Calculated properties

1. additional F atom in a-Mo₂C, in one cell, at the highest saddle of the easiest endless path, with nearby atoms Mo 2.04, Mo 2.06, Mo 2.24, Mo 2.36, Mo 2.49 Å away, without zero-point energy: RPBE on rescaled r2SCAN geometries (remark: not checked against measurements; a site's energy may be too low, if the glass itself settled; a most stable site has a host atom moved to another place, and a lower one may have been missed; an unconverged hop may be higher; for H in metallic glasses such barriers are mostly above the measured ones; a learned potential made the glass) activation energy of diffusion 1.96 eV
2. additional S atom in a-Ti₃₅Si₂₂N₄₃, in one cell, at the highest saddle of the easiest endless path, with nearby atoms Ti 2.26, Ti 2.28, Ti 2.33, Ti 2.33, N 2.38, Ti 2.38 Å away, without zero-point energy: r²SCAN (remark: not checked against measurements; a site's energy may be too low, if the glass itself settled; a most stable site has a host atom moved to another place, and a lower one may have been missed; for H in metallic glasses such barriers are mostly above the measured ones; a learned potential made the glass) activation energy of diffusion 3.58 eV